TiCu3O4 (space group P2/m, #10), neutral copper monovacancy (site 1 of 3), relative to the pure elements, supercell of 32 atoms by r2SCAN meta-GGA → formation energy E_f 1.33 eV
Cd2Zn2S3Te (space group Pm), Ga substituting for Zn (next to 3 S and 1 Te), 1 in 8 by HSE06 hybrid DFT → calculated widest gap in the density of states around E_F 1.145 eV, calculated ε(lowest unoccupied) − ε(highest occupied) 0.000 eV
ZrTiSnS6, neutral antisite tin on the titanium sublattice in a sheet, 36-site supercell by HSE06 hybrid DFT → E_vac − E_VBM 7.07 eV
TaWMo2 (space group P4/mmm, #123) by DFT-LDA → density of electronic states g(E) within roughly 0.2 eV on either side of the Fermi level 0.477 states/eV per atom, Fermi velocity averaged over the Fermi surface 7.106 10⁵ m/s